Simulation summary

MgIn2SnN4 (I-42m) by r2SCAN meta-GGA → E_f -0.3 eV per atom
Cd2OTe (I-42d) by r2SCAN meta-GGA → E_f -0.8 eV per atom
LiTm3In4 (P4/mmm) by r2SCAN meta-GGA → E_f -0.5 eV per atom
HfZrN (P3m1) by r2SCAN meta-GGA → E_f -1.4 eV per atom
Hf3Zr2Ni2 (Cmmm) by r2SCAN meta-GGA → E_f -0.2 eV per atom
TbAgGa2 (Pnma) by r2SCAN meta-GGA → E_f -0.6 eV per atom
Y2CuS (Cmcm) by r2SCAN meta-GGA → E_f -1.3 eV per atom
CuMg2O3 (Immm) by r²SCAN+U → E_f -2.2 eV per atom